First-principles data

CuAsS2 in Pnma by HSE06 => computed smallest direct gap 1.121 eV
galena (PbS) in Fm-3m, +1.5% shear strain between [110] and [001] by GLLB-SC => computed smallest direct gap 1.004 eV [experiment: unstrained PbS (rocksalt, Fm-3m): smallest direct gap 0.41 eV (300 K)]
hexagonal CHfSV in No. 187, at the lattice parameters of HfNbCS by PBEsol => resistivity from phonons at 300 K (in the basal plane) 75.06 μΩ cm, resistivity from phonons at 300 K (along c) 148.8 μΩ cm, electron-phonon coupling constant λ 1.000, electrons' mean free path at 300 K 1.737 nm
cubic F6HfMg in No. 225 by r2SCAN (remark: without LO-TO splitting) => highest zone-center phonon frequency 668 cm⁻¹
tetragonal Cu4Lu4O4SSe3 in No. 99 by r2SCAN => formation energy -2.14 eV per atom
orthorhombic MoZr3 in No. 74 by HSE06 => formation energy 0.18 eV per atom
trigonal AlGaSSe in No. 156, (0001) biaxial strain, ε = -1% by PBEsol+D3(BJ) => volume 21.7 Å³ per atom
tetragonal CuInSn in No. 129 by LDA => density of states within about 0.2 eV of the Fermi level 0.391 states/eV per atom
orthorhombic C4NbTa2Ti in No. 25 by MACE-MPA-0 (machine-learned potential) => volume 11.0 Å³ per atom
tetragonal CGe3Ta8 in No. 89 by OFR2 (remark: doubtful: it includes the strain energy of another functional's geometry) => formation energy -0.21 eV per atom
ScAl2Si2 in P-3m1 by AM05 => volume 18.1 Å³ per atom
tetragonal IrPt2W3 in No. 123, at the lattice parameters of Nb3IrPt2 by PBEsol (remark: doubtful: the average over energy may be far from the value at the Fermi level itself, and can even change the other way) => density of states within about 0.2 eV of the Fermi level 0.754 states/eV per atom
trigonal Mg5Sb4Sr in No. 164 by PBEsol => lowest optical phonon at the zone centre (negative if imaginary) 45.21 cm⁻¹
tetragonal BeGeN2 in No. 122 by PET-MAD-S 1.6 (machine-learned potential) => shear modulus (Hill average) 153.4 GPa, Young's modulus (Hill average) 367.2 GPa, elastic constant C11 323.0 GPa, elastic constant C12 136.4 GPa, elastic constant C13 137.5 GPa, elastic constant C33 352.3 GPa
monoclinic GaIn2N3 in No. 6 by SevenNet-0 (machine-learned potential) => shear modulus (Hill average) 57.35 GPa, Young's modulus (Hill average) 149.6 GPa, Poisson's ratio (Hill average) 0.304, Vickers hardness (empirical estimate) 8.660 GPa, longitudinal speed of sound in a polycrystal 5.618 km/s, transverse speed of sound in a polycrystal 2.979 km/s
monoclinic Cd3CsLiO4 in No. 8 by MACE-MPA-0 (machine-learned potential) (remark: without LO-TO splitting) => highest zone-center phonon frequency 468 cm⁻¹
orthorhombic Cs2Mn4SSe3 in No. 38 by SevenNet-l3i5 (machine-learned potential) (remark: not the ground state; doubtful: it relaxed to a cell whose proportions differ from the given one's by over 8%) => bulk modulus 23 GPa
tetragonal GeNi2PdPtSi in No. 99, -1.6% strain applied along the [110] axis by r2SCAN => lattice constant a 3.554 Å, lattice constant c 6.157 Å, density 11.10 g/cm³, mean distance to the nearest neighbour 2.346 Å, shortest distance from Pt to its first shell of neighbours 2.472 Å, longest distance from Pt to its first shell of neighbours 3.044 Å
triclinic MoNb2O8 in No. 1, (001) biaxial strain, ε = +2.4% by r2SCAN => volume 14.5 Å³ per atom
monoclinic Li4N4SnTi in No. 12 by r2SCAN (remark: doubtful) => mean electron effective mass 1.17 electron masses
monoclinic ScNbO4 (scandium niobate) in No. 12, (001) biaxial strain, ε = +1.6% by r²SCAN+D3(BJ)-ATM => energy relative to the unstrained cell 7.666 meV/atom, mean in-plane stress, positive in tension 5.463 GPa
triclinic Ba2SSe7Sr2Ti2 in No. 1 by MACE-MPA-0 (machine-learned potential) => shear modulus (Hill average) 10.88 GPa, Young's modulus (Hill average) 28.05 GPa, highest zone-centre vibration of the computed cell 406.1 cm⁻¹, energy of mixing from BaSrTiS4 and BaSrTiSe4 in the P21/m structure -6.534 meV/atom, Poisson's ratio (Hill average) 0.289, longitudinal speed of sound in a polycrystal 2.939 km/s
triclinic CaHfSe3 in No. 2 by PBEsol (remark: without LO-TO splitting) => highest zone-center phonon frequency 224 cm⁻¹
rhombohedral F6ScTl in No. 148, ε = +3.6% along [0001], all other strain components zero by HSE06 => computed band gap 6.06 eV